Simulation summary

## tetragonal Mg5NiPd4 (P4/mmm), Co(Pd) (next to 8 Mg, 1 Ni and 5 Pd), 1-in-16 replacement
DFT-r2SCAN results
near-Fermi-level density of states (DOS, window half-width ≈ 0.4 eV): 0.367 states/eV per atom